1. amorphous oxide with a metal composition of In:Ga:Zn = 3:2:1, O atom (bonded to 2 In and 1 Ga; 2.80 Å from the defect) at an O vacancy (charge 0; the missing O was bonded to 3 In; nearest metals In at 1.7 Å, In at 2.0 Å, In at 2.3 Å, Ga at 3.0 Å and Ga at 3.5 Å): DFT (r2SCAN) (remark: not checked against measurements; a learned potential made the glass; with the core hole its sign may differ) initial-state chemical shift of the O 1s binding energy from its mean in the defect-free film 0.20 eV, ΔEB(O 1s, initial state) with respect to the same site in the defect-free cell 0.22 eV
2. amorphous In-Ga oxide (In:Ga = 1:5), O atom (bonded to 3 Ga; 3.31 Å from the defect) at an O vacancy with one H 4.1 Å away (charge +1; as H on metal; the missing O was bonded to 3 Ga; the metals nearest to the vacant site are Ga at 2.2 Å, Ga at 2.6 Å, Ga at 2.9 Å, Ga at 3.1 Å and Ga at 3.1 Å): DFT (r2SCAN) (remark: not checked against measurements; a learned potential made the glass; without the cell's charged background, about 0.2 eV higher per unit of positive charge; with the core hole its sign may differ) initial-state chemical shift of the O 1s binding energy from its mean in the defect-free film 0.86 eV, ΔEB(O 1s, initial state) with respect to the same site in the defect-free cell -0.08 eV
3. amorphous In-Ga-Zn oxide (In:Ga:Zn = 10:1:1), O atom (bonded to 3 In and 1 Ga; 2.42 Å from the defect) at interstitial H (charge -1; as H on metal; nearest metals In at 1.9 Å, In at 2.1 Å, Ga at 2.3 Å, Ga at 2.6 Å and In at 2.8 Å): DFT (r2SCAN) (remark: not checked against measurements; a learned potential made the glass; usually not the lowest form at this charge; without the cell's charged background, about 0.2 eV higher per unit of positive charge; with the core hole its sign may differ) initial-state chemical shift of the O 1s binding energy from its mean in the defect-free film 0.06 eV, ΔEB(O 1s, initial state) with respect to the same site in the defect-free cell -0.32 eV
4. amorphous In-Zn-O with In:Zn = 2:1, O atom (bonded to 3 In and 1 Zn; 3.28 Å from the defect) at two interstitial H from a split H2 (charge 0; as one H on metal and a hydroxyl; the metals nearest to either H are Zn at 1.8 Å, In at 2.0 Å, Zn at 2.5 Å, In at 2.6 Å and In at 2.6 Å): DFT (r2SCAN) (remark: not checked against measurements; a learned potential made the glass; with the core hole its sign may differ) initial-state chemical shift of the O 1s binding energy from its mean in the defect-free film 0.16 eV, ΔEB(O 1s, initial state) with respect to the same site in the defect-free cell 0.20 eV
5. amorphous In-Zn-O with In:Zn = 1:2, O atom (bonded to 1 In and 3 Zn; 3.03 Å from the defect) at an O vacancy (charge +2; the missing O was bonded to 2 In and 2 Zn; nearest metals In at 2.4 Å, In at 2.4 Å, Zn at 2.5 Å, Zn at 2.5 Å and Zn at 2.8 Å): DFT (r2SCAN) (remark: not checked against measurements; a learned potential made the glass; includes a lasting rearrangement of the glass; without the cell's charged background, about 0.2 eV higher per unit of positive charge; with the core hole its sign may differ) initial-state chemical shift of the O 1s binding energy from its mean in the defect-free film -0.51 eV, ΔEB(O 1s, initial state) with respect to the same site in the defect-free cell -0.20 eV
6. amorphous oxide with a metal composition of In:Ga:Zn = 1:3:2, O atom (bonded to 2 Ga and 1 Zn; 2.49 Å from the defect) at an O vacancy with one H 3.9 Å away (charge -1; as H on metal; the missing O was bonded to 2 Ga and 1 Zn; the metals nearest to the vacant site are Zn at 1.2 Å, Ga at 1.8 Å, Ga at 2.2 Å, Zn at 3.1 Å and Zn at 3.6 Å): DFT (r2SCAN) (remark: not checked against measurements; a learned potential made the glass; metals trap two of the electrons, and in HSE06 such forms are almost never as stable as charge +1; includes a lasting rearrangement of the glass; without the cell's charged background, about 0.2 eV higher per unit of positive charge; with the core hole its sign may differ) initial-state chemical shift of the O 1s binding energy from its mean in the defect-free film 0.26 eV, ΔEB(O 1s, initial state) with respect to the same site in the defect-free cell 0.05 eV
7. amorphous In-Zn oxide (In:Zn = 1:5), O atom (bonded to 2 In and 2 Zn; 3.12 Å from the defect) at two interstitial H from a split H2 (charge 0; as one H on metal and a hydroxyl; the metals nearest to either H are Zn at 1.7 Å, Zn at 1.7 Å, Zn at 2.3 Å, Zn at 2.4 Å and Zn at 2.6 Å): DFT (r2SCAN) (remark: not checked against measurements; a learned potential made the glass; with the core hole its sign may differ) initial-state chemical shift of the O 1s binding energy from its mean in the defect-free film 0.04 eV, ΔEB(O 1s, initial state) with respect to the same site in the defect-free cell 0.25 eV
8. amorphous In-Ga-Zn oxide (In:Ga:Zn = 1:1:2), O atom (bonded to 2 In and 2 Zn; 2.74 Å from the defect) at an O vacancy with one H 3.1 Å away (charge -1; as H on metal; the missing O was bonded to 1 In, 1 Ga and 2 Zn; the metals nearest to the vacant site are In at 1.7 Å, In at 2.1 Å, Zn at 2.2 Å, Ga at 2.7 Å and Zn at 3.2 Å): DFT (r2SCAN) (remark: not checked against measurements; a learned potential made the glass; metals trap two of the electrons, and in HSE06 such forms are almost never as stable as charge +1; includes a lasting rearrangement of the glass; without the cell's charged background, about 0.2 eV higher per unit of positive charge; with the core hole its sign may differ) initial-state chemical shift of the O 1s binding energy from its mean in the defect-free film 0.19 eV, ΔEB(O 1s, initial state) with respect to the same site in the defect-free cell 0.04 eV
9. amorphous oxide with a metal composition of In:Ga:Zn = 2:1:3, O atom (bonded to 1 In and 2 Ga; 3.01 Å from the defect) at interstitial H (charge +1; as a hydroxyl; nearest metals Zn at 2.6 Å, Ga at 2.8 Å, In at 2.8 Å, In at 2.8 Å and Ga at 2.9 Å): DFT (r2SCAN) (remark: not checked against measurements; a learned potential made the glass; includes a lasting rearrangement of the glass; without the cell's charged background, about 0.2 eV higher per unit of positive charge; with the core hole its sign may differ) initial-state chemical shift of the O 1s binding energy from its mean in the defect-free film -0.12 eV, ΔEB(O 1s, initial state) with respect to the same site in the defect-free cell -0.22 eV
10. In2O3 in the amorphous state, O atom (bonded to 4 In; 2.82 Å from the defect) at an O vacancy holding one H (charge +1; as H on metal; the missing O was bonded to 4 In; nearest metals In at 2.0 Å, In at 2.3 Å, In at 2.4 Å, In at 2.8 Å and In at 4.0 Å): DFT (r2SCAN) (remark: not checked against measurements; a learned potential made the glass; without the cell's charged background, about 0.2 eV higher per unit of positive charge; with the core hole its sign may differ) initial-state chemical shift of the O 1s binding energy from its mean in the defect-free film -0.12 eV, ΔEB(O 1s, initial state) with respect to the same site in the defect-free cell 0.14 eV
11. amorphous In-Zn-O with In:Zn = 5:1, O atom (bonded to 4 In; to 3 In without the defect; 3.19 Å from the defect) at interstitial H (charge -1; as a hydroxyl; nearest metals In at 2.6 Å, In at 2.7 Å, In at 2.7 Å, In at 3.0 Å and In at 3.1 Å): DFT (r2SCAN) (remark: not checked against measurements; a learned potential made the glass; it may ionize in a larger cell; metals trap two of the electrons, and in HSE06 such forms are almost never as stable as charge +1; includes a lasting rearrangement of the glass; without the cell's charged background, about 0.2 eV higher per unit of positive charge; with the core hole its sign may differ) initial-state chemical shift of the O 1s binding energy from its mean in the defect-free film 0.15 eV, ΔEB(O 1s, initial state) with respect to the same site in the defect-free cell 0.31 eV
12. amorphous Ga-Zn-O with Ga:Zn = 2:1, O atom (bonded to 3 Ga; 3.85 Å from the defect) at an O vacancy (charge +2; the missing O was bonded to 2 Ga and 1 Zn; nearest metals Zn at 1.7 Å, Ga at 2.2 Å, Ga at 2.6 Å, Ga at 3.1 Å and Zn at 3.1 Å): DFT (r2SCAN) (remark: not checked against measurements; a learned potential made the glass; includes a lasting rearrangement of the glass; without the cell's charged background, about 0.2 eV higher per unit of positive charge; with the core hole its sign may differ) initial-state chemical shift of the O 1s binding energy from its mean in the defect-free film 0.70 eV, ΔEB(O 1s, initial state) with respect to the same site in the defect-free cell 0.71 eV
13. Ga2O3 in the amorphous state, O atom (bonded to 4 Ga; 3.67 Å from the defect) at an O vacancy holding one H (charge -1; as H on metal; the missing O was bonded to 3 Ga; nearest metals Ga at 1.5 Å, Ga at 1.7 Å, Ga at 2.0 Å, Ga at 3.1 Å and Ga at 3.3 Å): DFT (r2SCAN) (remark: not checked against measurements; a learned potential made the glass; metals trap two of the electrons; without the cell's charged background, about 0.2 eV higher per unit of positive charge; with the core hole its sign may differ) initial-state chemical shift of the O 1s binding energy from its mean in the defect-free film 0.55 eV, ΔEB(O 1s, initial state) with respect to the same site in the defect-free cell 0.16 eV
14. amorphous oxide with a metal composition of In:Ga:Zn = 1:2:1, O atom (bonded to 1 In and 2 Ga; 3.30 Å from the defect) at an O vacancy with one H 3.5 Å away (charge -1; as H on metal; the missing O was bonded to 1 In and 2 Ga; the metals nearest to the vacant site are In at 1.5 Å, Ga at 1.7 Å, In at 2.6 Å, Ga at 2.9 Å and Ga at 3.2 Å): DFT (r2SCAN) (remark: not checked against measurements; a learned potential made the glass; metals trap two of the electrons, and in HSE06 such forms are almost never as stable as charge +1; without the cell's charged background, about 0.2 eV higher per unit of positive charge; with the core hole its sign may differ) initial-state chemical shift of the O 1s binding energy from its mean in the defect-free film -0.02 eV, ΔEB(O 1s, initial state) with respect to the same site in the defect-free cell -0.36 eV
15. amorphous oxide with a metal composition of In:Ga:Zn = 1:4:1, O atom (bonded to 3 Ga; to 1 In and 2 Ga without the defect; 2.79 Å from the defect) at interstitial H (charge -1; as a hydroxyl; nearest metals Ga at 2.3 Å, Ga at 2.5 Å, Ga at 2.5 Å, Ga at 2.6 Å and Ga at 2.7 Å): DFT (r2SCAN) (remark: not checked against measurements; a learned potential made the glass; it may ionize in a larger cell; metals trap two of the electrons, and in HSE06 such forms are almost never as stable as charge +1; without the cell's charged background, about 0.2 eV higher per unit of positive charge; with the core hole its sign may differ) initial-state chemical shift of the O 1s binding energy from its mean in the defect-free film -0.31 eV, ΔEB(O 1s, initial state) with respect to the same site in the defect-free cell -0.12 eV
16. amorphous Ga-Zn oxide (Ga:Zn = 5:1), O atom (bonded to 2 Ga and 1 Zn; 3.84 Å from the defect) at interstitial H (charge +1; as a hydroxyl; nearest metals Ga at 2.4 Å, Ga at 2.4 Å, Ga at 2.8 Å, Zn at 2.9 Å and Ga at 3.0 Å): DFT (r2SCAN) (remark: not checked against measurements; a learned potential made the glass; without the cell's charged background, about 0.2 eV higher per unit of positive charge; with the core hole its sign may differ) initial-state chemical shift of the O 1s binding energy from its mean in the defect-free film -0.35 eV, ΔEB(O 1s, initial state) with respect to the same site in the defect-free cell 0.00 eV
17. amorphous In-Zn oxide (In:Zn = 1:3), O atom (bonded to 1 In and 3 Zn; 3.91 Å from the defect) at an O vacancy holding two H (charge +2; as one H on metal and a hydroxyl; the missing O was bonded to 4 Zn; nearest metals Zn at 1.9 Å, Zn at 1.9 Å, Zn at 2.1 Å, Zn at 3.2 Å and Zn at 3.4 Å): DFT (r2SCAN) (remark: not checked against measurements; a learned potential made the glass; without the cell's charged background, about 0.2 eV higher per unit of positive charge; with the core hole its sign may differ) initial-state chemical shift of the O 1s binding energy from its mean in the defect-free film -0.36 eV, ΔEB(O 1s, initial state) with respect to the same site in the defect-free cell -0.43 eV
18. amorphous oxide with a metal composition of In:Ga:Zn = 2:3:1, O atom (bonded to 2 In, 1 Ga and 1 Zn; 2.88 Å from the defect) at an O vacancy holding one H (charge -1; as H on metal; the missing O was bonded to 1 In and 2 Ga; nearest metals In at 1.8 Å, Ga at 1.8 Å, Ga at 2.4 Å, Zn at 2.8 Å and In at 2.9 Å): DFT (r2SCAN) (remark: not checked against measurements; a learned potential made the glass; metals trap two of the electrons, and in HSE06 such forms are almost never as stable as charge +1; without the cell's charged background, about 0.2 eV higher per unit of positive charge; with the core hole its sign may differ) initial-state chemical shift of the O 1s binding energy from its mean in the defect-free film 0.50 eV, ΔEB(O 1s, initial state) with respect to the same site in the defect-free cell -0.06 eV
19. amorphous In-Ga oxide (In:Ga = 1:1), O atom (bonded to 2 In and 1 Ga; 3.63 Å from the defect) at interstitial H (charge -1; as a hydroxyl; nearest metals In at 2.5 Å, In at 2.5 Å, In at 2.6 Å, In at 2.8 Å and Ga at 3.0 Å): DFT (r2SCAN) (remark: not checked against measurements; a learned potential made the glass; metals trap two of the electrons, and in HSE06 such forms are almost never as stable as charge +1; includes a lasting rearrangement of the glass; without the cell's charged background, about 0.2 eV higher per unit of positive charge; with the core hole its sign may differ) initial-state chemical shift of the O 1s binding energy from its mean in the defect-free film 0.11 eV, ΔEB(O 1s, initial state) with respect to the same site in the defect-free cell 0.32 eV
20. amorphous In-Ga oxide (In:Ga = 1:2), O atom (neighbours Ga at 1.86 Å (which has 4 O), Ga at 1.88 Å (4 O), In at 2.10 Å (6 O); 2.23 Å from the defect) at an O vacancy (charge 0; the missing O was bonded to 3 In and 1 Ga; nearest metals In at 1.7 Å, Ga at 2.1 Å, In at 2.3 Å, In at 2.4 Å and Ga at 3.0 Å): DFT (r2SCAN) (remark: not checked against measurements; a learned potential made the glass; with the core hole its sign may differ) initial-state chemical shift of the O 1s binding energy from its mean in the defect-free film 0.57 eV, ΔEB(O 1s, initial state) with respect to the same site in the defect-free cell 0.68 eV
21. amorphous In-Ga-O with In:Ga = 2:1, O atom (bonded to 4 In; 3.74 Å from the defect) at interstitial H (charge -1; as a hydroxyl; nearest metals In at 2.5 Å, In at 2.6 Å, In at 2.7 Å, Ga at 2.8 Å and Ga at 3.1 Å): DFT (r2SCAN) (remark: not checked against measurements; a learned potential made the glass; metals trap two of the electrons, and in HSE06 such forms are almost never as stable as charge +1; includes a lasting rearrangement of the glass; without the cell's charged background, about 0.2 eV higher per unit of positive charge; with the core hole its sign may differ) initial-state chemical shift of the O 1s binding energy from its mean in the defect-free film 0.05 eV, ΔEB(O 1s, initial state) with respect to the same site in the defect-free cell 0.13 eV
22. amorphous Ga-Zn-O with Ga:Zn = 1:2, O atom (bonded to 1 Ga and 3 Zn; 3.69 Å from the defect) at an O vacancy (charge +2; the missing O was bonded to 4 Zn; nearest metals Zn at 2.4 Å, Zn at 2.5 Å, Zn at 2.7 Å, Zn at 2.8 Å and Zn at 3.2 Å): DFT (r2SCAN) (remark: not checked against measurements; a learned potential made the glass; without the cell's charged background, about 0.2 eV higher per unit of positive charge; with the core hole its sign may differ) initial-state chemical shift of the O 1s binding energy from its mean in the defect-free film 0.23 eV, ΔEB(O 1s, initial state) with respect to the same site in the defect-free cell -0.08 eV
23. amorphous oxide with a metal composition of In:Ga:Zn = 3:1:2, O atom (bonded to 4 In; 3.10 Å from the defect) at an O vacancy with one H 3.3 Å away (charge -1; as H on metal; the missing O was bonded to 3 In and 1 Zn; the metals nearest to the vacant site are In at 1.7 Å, In at 2.1 Å, In at 2.5 Å, In at 2.7 Å and Zn at 3.7 Å): DFT (r2SCAN) (remark: not checked against measurements; a learned potential made the glass; it may ionize in a larger cell; metals trap two of the electrons, and in HSE06 such forms are almost never as stable as charge +1; without the cell's charged background, about 0.2 eV higher per unit of positive charge; with the core hole its sign may differ) initial-state chemical shift of the O 1s binding energy from its mean in the defect-free film 0.28 eV, ΔEB(O 1s, initial state) with respect to the same site in the defect-free cell 0.16 eV
24. amorphous oxide with a metal composition of In:Ga:Zn = 3:1:1, O atom (neighbours Ga at 1.86 Å (which has 4 O), In at 2.03 Å (4 O), Zn at 2.07 Å (4 O); 2.88 Å from the defect) at an O vacancy (charge +2; the missing O was bonded to 4 In; nearest metals In at 2.2 Å, In at 2.5 Å, In at 2.6 Å, In at 2.7 Å and In at 3.1 Å): DFT (r2SCAN) (remark: not checked against measurements; a learned potential made the glass; without the cell's charged background, about 0.2 eV higher per unit of positive charge; with the core hole its sign may differ) initial-state chemical shift of the O 1s binding energy from its mean in the defect-free film 0.77 eV, ΔEB(O 1s, initial state) with respect to the same site in the defect-free cell 0.74 eV